DFT results

Within DD-PBE0 on HSE06 geometries, K substituting for Ga (K_Ga) in beta-Ga₂O₃ [C2/m] (charge +2, spin 2, on the Ga site with 4 O at a mean 1.84 Å, about C1 symmetry, nucleus: K with 5 O at 2.23 to 3.12 Å, part of the defect, 2.23 Å from the atom with the most spin) (remark: a lower, rearranged state exists; the ground state is unsure; the isotropic part lacks core polarization) is found to have a Fermi contact hyperfine coupling of ³⁹K of 12.6 MHz and a b for ³⁹K (A∥ = a + 2b) of -1.32 MHz.